At the DFT (r2SCAN) level, TiTaCN (P4/mmm) shows a magnetic moment of 0.00 μB/atom.

According to DFT (r2SCAN), BaTl₂O(001) surface (P4/nmm) has a surface energy of 0.20 J/m2.

According to phonons at Γ and the response to a field (r²SCAN), Cu4MgNb2Te8 (I-4m2) (temperature: 600, bands: hse06, carriers: holes, doping: 19) has a static permittivity, as AMSET was given it of 8.2 and a polar phonon's effective energy of 22 meV.

At the r²SCAN+U level, CoRh₂O₄ (Fd3̄m) shows a volume of 11.1 Å³/atom.